{"formula": "Cr₃Pd₁₂Al", "sg": "P4/mmm", "xc": "r2SCAN", "ΔE_f [eV per atom]": -0.27}